First-principles data

With HISS, we obtain for a vacant Si site near the boundary between Al$_{2}$O$_{3}$ and a Si(001) substrate (4.6 Å into the Si from interface 2, the lower (001) face of Si against Al2O3, at a site bonded to 4 Si) (remark: one site in one model; a nearby site is lower; a lower state of another sort isn't counted; the same calculation in HSE06 missed its lab check) a 0/-1 trap level above the silicon valence band edge of 0.93 eV. With DFT-HSE06, we obtain for interstitial H near the interface of Si3N4 on Si(111) (0.6 Å into the amorphous Si3N4 from interface 1, bonded to 1 N at charge +1, bonded to 1 Si at charge -1) (remark: one site in one model; a metastable level; its rebonding leaves an atom further out short of a bond; this method missed its lab check) a 0/-1 trap level above the silicon valence band edge of 0.25 eV, a depth of the (0/-1) transition level below the Si conduction band edge of 0.87 eV, a 0/-1 trap level above the valence band edge of amorphous Si$_{3}$N$_{4}$ of 1.74 eV and an E$_{C}$ − E$_{t}$ (0/-1, a-Si$_{3}$N$_{4}$) of 2.70 eV. Calculations on a vacant Si site near the boundary between HfO$_{2}$ and a Si(001) substrate (interface 1 (HfO$_{2}$ on the upper Si(001) face), 3.1 Å into the Si) with TASK (remark: one site in one model; a metastable level in HSE06; the same calculation in HSE06 missed its lab check) yield a -1/-2 trap level above the silicon valence band edge of 0.79 eV. With TASK, we obtain for V_O near the interfaces of a ZrO$_{2}$/SiO$_{2}$ bilayer on Si(001) (in amorphous ZrO$_{2}$, 3.7 Å away from interface 3, which is the second interface between SiO$_{2}$ and ZrO$_{2}$, with 3 bonds to Zr) (remark: one site in one model; a metastable level in HSE06; a lower structure may be missing; the same calculation in HSE06 missed its lab check) a +2/+1 trap level above the silicon valence band edge of 0.52 eV. With DFT-HSE06, we obtain for an O vacancy near the interface of HfO2/SiO2 on Si(001) (1.8 Å into the amorphous HfO2 from interface 3, the second interface of SiO2 with HfO2, at a site bonded to 3 Hf) (remark: one site in one model; one charge is only metastable; the glass itself may hold the carrier; this method missed its lab check) a +1/0 trap level above the silicon valence band edge of 1.21 eV, a depth of the (+1/0) transition level below the Si conduction band edge of -0.09 eV, a +1/0 trap level above the valence band edge of amorphous HfO$_{2}$ of 4.43 eV, an E$_{C}$ − E$_{t}$ (+1/0, a-HfO$_{2}$) of 1.12 eV, a +1/0 trap level above the valence band edge of amorphous SiO$_{2}$ of 5.07 eV and an E$_{C}$ − E$_{t}$ (+1/0, a-SiO$_{2}$) of 2.40 eV. Calculations on a vacant Si site near the boundary between Si$_{4}$O$_{5}$N$_{2}$ and a Si(001) substrate (Si side of interface 1, 7.7 Å in, site bound to 4 Si) with TASK (remark: one site in one model; the same calculation in HSE06 missed its lab check) yield a -1/-2 trap level above the silicon valence band edge of 0.88 eV. Calculations on H_i near the interfaces of Hf$_{0.5}$Zr$_{0.5}$O$_{2}$ with a SiO$_{2}$ interlayer on Si(001) (0.6 Å on the SiO$_{2}$ side of interface 2, the first interface of SiO$_{2}$ with Hf$_{0.5}$Zr$_{0.5}$O$_{2}$, bonds to 1 O (q = +1), to 1 Hf (q = -1)) with DFT-r2SCAN (remark: one site in one model; one charge is only metastable; the H stays a proton, with its electrons on the stack's own atoms; the same calculation in HSE06 missed its lab check) yield a +1/0 trap level above the silicon valence band edge of 0.97 eV. Calculations on N on Si's site near the interface of SiO2 on Si(001) (model 2) (3.1 Å into the Si from interface 1) with TASK (remark: one site in one model; one charge is only metastable; the same calculation in HSE06 missed its lab check) yield a +1/0 trap level above the silicon valence band edge of -0.12 eV. With DFT-r2SCAN, we obtain for a Si vacancy near the interface of Si2N2O on Si(001) (3.5 Å into the Si from interface 1, at a site bonded to 4 Si) (remark: one site in one model; a nearby site is lower; a lower state of another sort isn't counted; a broken-symmetry spin state; the same calculation in HSE06 missed its lab check) a 0/-1 trap level above the silicon valence band edge of 0.53 eV.